Crystal	Space group	Case	Functional	Remark	Result
hydroxylated monoclinic ZrO2(001), with 7.5 bridging OH per nm², after replacing 5.6 OH per nm² by Br	-	reaction OH(surface) + HBr(g) → Br(surface) + H2O(g), 1.07 nm² cell	RPBE//r2SCAN+rVV10	not checked against measurements	integral reaction energy at this coverage, averaged from zero coverage 0.08 eV; average ΔE of reaction over the coverage range from 3.7 per nm² to the present coverage 0.22 eV
amorphous oxide with a metal composition of In:Ga:Zn = 1:3:6	-	Zn atom (bonded to 4 O at 1.92 to 2.04 Å), sample 6, generated by quenching, no defect introduced	HSE06 on r2SCAN geometries	such values missed their lab check; a learned potential made the glass	⁶⁷Zn quadrupolar coupling constant C_Q 27.9 MHz
aqueous oxidation of the Si-H bond of Si(CH3)3-H (a cluster model of hydrogen-rich SiC or SiCO) by HO2⁻	-	with 3 extra water molecules treated explicitly, 1 mol L⁻¹ etchant, oxidation via a multistep mechanism	r2SCAN-D4/SMD//B3LYP-D4	this method missed its lab check	Gibbs free energy barrier at 25 °C (largest rise from the reactants or any preceding minimum) 101.1 kJ mol⁻¹; log10(k_Eyring/s⁻¹) per bond at 25 °C with 1 mol/L etchant -4.9
non-crystalline Sc2O3	-	one Ar atom	r2SCAN on r2SCAN+rVV10 geometries	not checked against measurements; a learned potential made the glass	energy of solution at the energetically preferred site (w.r.t. the free gas, negative means bound, median of 5 model cells) 2.24 eV
aqueous conversion of [Zr(C4H5NO4)(OH)2(H2O)2] (pentagonal bipyramidal, singlet, ligand bound by 1 amine N and 2 carboxyl O) to [Zr(C4H5NO4)(OH)2(H2O)3] (dodecahedral, singlet, ligand bound by 1 amine N and 2 carboxyl O)	-	balanced by liquid water; ligand, in any protonation state: iminodiacetate	r2SCAN-D4/SMD//B3LYP-D4 with no outer waters	not checked against measurements	Gibbs energy change under standard-state conditions at 25 °C 18.6 kJ mol⁻¹
the reaction Al(CH3)2Cl* → Al(CH3)2* + Cl* on Al-terminated RuAl(100) precovered with 2.5 (EtCp) per nm²	-	1.61 nm² cell	harmonic transition-state theory on r2SCAN+rVV10//rev-vdW-DF2	the same calculation in rev-vdW-DF2 missed its lab check on clean surfaces' barriers; the saddle has no imaginary mode on a rigid slab; the layer rearranges into a higher form than its reference, and a lower one may exist; the search may have missed a lower arrangement of the layer; may be too fast, as any rise to the separated fragments isn't counted	log10 k_fwd (s⁻¹) at 200 °C 6.5; log10 k_fwd (s⁻¹) at 300 °C 7.9; log10 k_fwd (s⁻¹) at 400 °C 8.9
Si-N bond scission by aqueous HF in Si(NH2)2(OH)-NHSiH3 (a model cluster for Si3N4)	-	1 M etchant, 6 more waters treated explicitly, associative channel	ωB97M-V/SMD//B3LYP-D4	this method missed its lab check	Eel(INT3, adduct) − Eel(separated reactants) -137.5 kJ mol⁻¹; electronic energy of the fourth transition state relative to the separated reactants (Si-F forms) -102.8 kJ/mol; electronic energy of the adduct formed as the fourth intermediate, taking the reactants at infinite separation as zero -154.9 kJ mol⁻¹; fifth transition-state electronic energy relative to separated reactants (H-transfer step) -111.9 kJ mol⁻¹; electronic energy of the fifth intermediate (adduct) relative to the separated reactants -116.2 kJ mol⁻¹; electronic energy of the sixth transition state relative to the separated reactants (H transfer) -111.7 kJ/mol
amorphous oxide with a metal composition of In:Ga:Zn = 4:1:1	-	O atom (bonded to 3 In and 1 Ga; 3.10 Å from the defect) at an O vacancy holding one H (charge +1; as H on metal; the missing O was bonded to 3 In and 1 Zn; nearest metals In at 2.2 Å, In at 2.3 Å, Zn at 2.5 Å, In at 2.6 Å and Ga at 3.3 Å)	HSE06 on r2SCAN geometries	such values missed their lab check; a learned potential made the glass	¹⁷O C_Q 3.35 MHz
wurtzite GaN	P63mc	In on Ga's site next to Li on Ga's site, charge -2, Cs symmetry, local vibrational mode: the 2nd highest of 9, mostly of atoms other than the defect's Li	HSE06 at r2SCAN's lattice	may lie within the host's longitudinal optical band	harmonic vibrational frequency 763 cm-1
acetylacetone (enol) adsorbed on bare Ge(111), with adatoms and rest atoms (2×2)	-	non-dissociative adsorption, θ = 0.60 nm⁻²	r2SCAN+rVV10	this method missed its lab check	ΔE_ads (negative means binding) -0.70 eV
oxidation of the Ge–Si linkage in the SiGe model compound Ge(SiH3)(OH)F–SiH3 with AcOOH in H2O	-	with 3 extra water molecules treated explicitly, 1 mol L⁻¹ etchant, oxidation via a multistep mechanism	ωB97M-V/C-PCM//B3LYP-D4	this method missed its lab check; ωB97M-V's barriers for Ge and SiGe are far above those from measured etch rates	Gibbs free energy barrier at 25 °C (largest rise from the reactants or any preceding minimum) 78.7 kJ mol⁻¹; log10(k_Eyring/s⁻¹) per bond at 25 °C with 1 mol/L etchant -1.0
melt-quenched amorphous InGaZnO4 (quench rate 3 K/ps)	-	Zn atom (bonded to 5 O; 3.79 Å from the defect) at an O vacancy (charge +2; the missing O was bonded to 2 In, 1 Ga and 1 Zn; nearest metals Zn at 2.3 Å, Ga at 2.3 Å, In at 2.4 Å, In at 2.4 Å and Zn at 3.7 Å)	DFT-r2SCAN	such values missed their lab check; a learned potential made the glass	⁶⁷Zn quadrupolar coupling constant C_Q -34.3 MHz; EFG tensor asymmetry 0.74
β-Si3N4(0001) with 6.0 F and 6.0 NH per nm²	-	etch step (*N)2(*NH)SiF + Cl(g) → (*N)2SiClF + *NH• (Cl• breaking the Si-N back bond (to *NH), from the Si side), 1.50 nm² cell	rev-vdW-DF2//r2SCAN+rVV10	r2SCAN+rVV10 missed its lab check on barriers; a higher saddle may lie on the way; a lower path may exist; any barrier to the etchant's arrival is left out; other bonds change too; semilocal DFT tends to lower or remove radicals' barriers; the saddle covers only a later part of the step; the saddle covers only part of the step; the saddle may be that of another motion	energy barrier for the back reaction 0.26 eV
amorphous oxide with a metal composition of In:Ga:Zn = 10:1:1	-	O atom (bonded to 3 In and 1 Ga; 2.79 Å from the defect) at interstitial H (charge -1; as H on metal; nearest metals In at 1.8 Å, Ga at 2.3 Å, In at 2.9 Å, In at 2.9 Å and In at 3.7 Å)	HSE06 on r2SCAN geometries	such values missed their lab check; a learned potential made the glass; usually not the lowest form at this charge	¹⁷O C_Q 5.50 MHz
gaseous MnCp(C2Me2)(CO)	-	name: (2-butyne)(carbonyl)(cyclopentadienyl)manganese	G0W0@ωB97X-D3(BJ)//ωB97X-D3(BJ)	not checked against measurements; a ground state's spin is unsure	negative of the energy of occupied level 13 relative to vacuum, counted from the highest, degenerate levels grouped 10.3 eV; negative of the energy of occupied level 14 relative to vacuum, counted from the highest, degenerate levels grouped 13.0 eV; negative of the energy of occupied level 15 relative to vacuum, counted from the highest, degenerate levels grouped 13.6 eV; negative of the energy of occupied level 16 relative to vacuum, counted from the highest, degenerate levels grouped 13.9 eV; negative of the energy of occupied level 17 relative to vacuum, counted from the highest, degenerate levels grouped 13.9 eV; negative of the energy of occupied level 18 relative to vacuum, counted from the highest, degenerate levels grouped 14.4 eV
amorphous oxide of In and Zn in the atomic ratio 5:1	-	In atom (bonded to 6 O at 2.05 to 2.39 Å), sample 6, generated by quenching, no defect introduced	HSE06 on r2SCAN geometries	such values missed their lab check, which had only other elements; a learned potential made the glass	nuclear quadrupole interaction constant C_Q(¹¹⁵In) -162 MHz
α-cristobalite SiO2(101) with 4.9 single silanols per nm²	-	band of the Si-O stretch of OH bonded to Si (one mode per cell) at the reacting site after the step O-H* + InMe3 → O-InMe2* + CH4, 1.6 nm² cell	DFT-PBEsol	such values missed their lab check in r2SCAN+rVV10; the product may have lower forms	harmonic frequency 906 cm-1
Zn-Zr co-doped wurtzite GaN with 16.7% Zn and 16.7% Zr on the cation sites	-	-2% biaxially strained (0001) film, disorder represented by a single Ga32Zn8Zr8N48 SQS, concerted polarization flip through the flat-layered hexagonal structure	r2SCAN+rVV10	-	transition-state cell volume normalised by the number of cation sites 23.36 Å^3; c/a ratio at the saddle point 1.645; calculated electronic band gap (at the transition state) 1.8 eV
atomic I adsorbed on Al/Sc-terminated Al3Sc(111) precovered with 6.0 I per nm²	-	1.16 nm² cell	RPBE//rev-vdW-DF2	the same calculation in rev-vdW-DF2 missed its lab check on clean surfaces	binding energy to the surface (negative if bound) -1.38 eV; change in adsorption energy relative to the clean surface (positive = weaker binding) 1.13 eV
zircon (ZrSiO4)	-	vacancy–H complex (V_O–H_i), charge -2, spin 1/2, about C1 symmetry, nucleus: Zr with 1 H at 2.02 Å and 7 O at 2.11 to 2.33 Å, 3.15 Å from the atom with the most spin	r2SCAN on HSE06 geometries	not checked against measurements	quadrupolar coupling constant of ⁹¹Zr 22.3 MHz
gas-phase dissociation V(tBu)Cl3 → VCl3 + tBu	-	-	r2SCAN-D4//ωB97X-D3(BJ)	not checked against measurements	bond dissociation energy at 0 K 1.73 eV
one additional S atom incorporated in an amorphous WSi2 matrix	-	in one cell, at the most stable site, with nearby atoms Si 2.32, W 2.37, W 2.43, W 2.56, Si 2.58 Å away, without zero-point energy	PBEsol on rescaled r2SCAN geometries	not checked against measurements; a most stable site has a host atom moved to another place, and a lower one may have been missed; a learned potential made the glass	incorporation energy per atom at the most stable site (triplet S2 gas reference) -0.78 eV
rock salt MgO	-	N–Na complex (N_O–Na_Mg), charge -1, spin 1/2, about C4v symmetry, nucleus: Na with 5 O at 2.19 to 2.22 Å and 1 N at 2.21 Å, part of the defect, 2.21 Å from the atom with the most spin	DD-PBE0 on HSE06 geometries	the isotropic part lacks core polarization	a_iso(²³Na) 34.2 MHz; anisotropic ²³Na hyperfine constant b (A∥ = a + 2b) 10.9 MHz
one N atom on isolated single-sheet h-BN with a divacancy defect	-	-	HSE06-D3(BJ) on r2SCAN+rVV10 geometries	r2SCAN+rVV10 missed the one such barrier measured; bonds of the sheet break open; the top is no saddle, but the path's highest minimum; only between two bound sites, not for getting free; leaving the opening costs more; changing places with one of the sheet's atoms may be far easier; partly strain, at r2SCAN+rVV10's lattice constant	penetration barrier through the sheet from the landing site 0.00 eV